Computed values

[HSE06] WMoS2Se2, N substituting for S (next to 2 Mo and 1 W) in a sheet, 1 in every 12 substituted: substitutional energy = 2.22 eV
[HSE06] Sc6AlN7 in R-3, No. 148, C substituting for N (next to 6 Sc), 1 in every 14 substituted (remark: doubtful: it includes the strain energy of another functional's geometry): substitutional energy = 4.64 eV
[rev-vdW-DF2] LaIrAl2 in R3m, No. 160, Co substituting for Ir, 1 in every 16 substituted (remark: doubtful: it includes the strain energy of another functional's geometry): substitutional energy = 1.32 eV
[vdW-DF] Fe2AgS3 in Cmce, No. 64, Zn substituting for Ag, 1 in every 4 substituted (remark: doubtful: it includes the strain energy of another functional's geometry): substitutional energy = -0.50 eV
[r2SCAN+rVV10] SnSb2Te4 in R-3m, No. 166, Ti substituting for Sb, 1 in every 8 substituted (remark: doubtful): substitutional energy = -1.46 eV
[PBEsol] Au4In3Sn3 in P3m1, No. 156, Cu substituting for Au (site 1 of 4), 1 in every 12 substituted: substitutional energy = 0.55 eV
[PBEsol] BaCa2Mg9 in C2/m, No. 12, Cu substituting for Mg (site 2 of 3), 1 in every 27 substituted: substitutional energy = 0.41 eV
[PET-MAD-S 1.6 (machine-learned potential)] FeB-type titanium monoboride, Br substituting for B, 1 in every 16 substituted: substitutional energy = 3.71 eV
[r2SCAN+D3(BJ)-ATM] In4NPAs2 in Pmm2, No. 25, Al substituting for In (next to 1 N), 1 in every 16 substituted: substitutional energy = -1.03 eV
[BLYP] gamma-MoC in P-6m2, Ag substituting for Mo, 1 in 18 (remark: doubtful: it includes the strain energy of another functional's geometry): substitutional energy = 5.08 eV
[PBEsol] CaHf3N4 in P6_3/mmc, No. 194, Na substituting for Ca, 1 in every 6 substituted: substitutional energy = 1.46 eV
[HSE06] Ba3Sc2BiO9 in P-3m1, No. 164, Ca substituting for Ba (site 2 of 2), 1 in every 6 substituted: substitutional energy = 0.48 eV